DFT results

When Be on C's site in 4H-SiC (space group P63mc) (4H polytype, quasi-cubic (k) C site, charge +4, Be relaxed off the site, like an interstitial beside a vacancy, no free-carrier scattering, 1e20 defects/cm³, averaged over directions) is calculated with PBEsol (partly with r2SCAN force constants) + T-matrix and Boltzmann transport (remark: the same calculation in r2SCAN missed its lab check on dopants that give free carriers; from a small supercell, whose images affect the defect strongly), the phonon thermal conductivity at 300 K with the defect's mass mismatch but unchanged force constants is 423 W/mK.